{"formula": "ordered Ta0.25Nb0.75S2", "sg": "C2/m", "xc": "optB86b-vdW", "remark": "doubtful: it includes the strain energy of another functional's geometry", "energy of formation [eV per atom]": -1.2}
{"formula": "Ca3AuN", "sg": "Pm-3m", "xc": "SOGGA", "remark": "without LO-TO splitting", "top optical phonon [cm⁻¹]": 331}
{"formula": "Sc2RuPt", "sg": "P4/mmm", "case": "+2% biaxial strain in the (100) plane", "xc": "SOGGA", "calculated band gap [eV]": 0.0}
{"formula": "Mg2SnTe3", "sg": "Immm", "xc": "r2SCAN meta-GGA", "lowest optical phonon at the zone centre (negative if imaginary) [cm⁻¹]": 58.09}
{"formula": "Sc3C2", "sg": "R-3m", "xc": "r2SCAN meta-GGA", "density of states within about 0.2 eV of the Fermi level [states/eV per atom]": 0.252}
{"formula": "Au5BiF8", "sg": "C2/m", "xc": "r2SCAN meta-GGA", "density [g/cm³]": 9.786, "mean distance to the nearest neighbour [Å]": 2.111, "lattice constant a [Å]": 8.325, "lattice constant b [Å]": 7.579, "lattice constant c [Å]": 7.969, "β of the conventional cell [°]": 114.7}
{"formula": "WMo2S5Se", "sg": "P3m1", "xc": "DFT (PBEsol)", "hole mass (harmonic mean over directions) [m_e]": 0.873}
{"formula": "ZnCu2", "sg": "Fd-3m", "xc": "r2SCAN meta-GGA", "volume [Å³ per atom]": 13}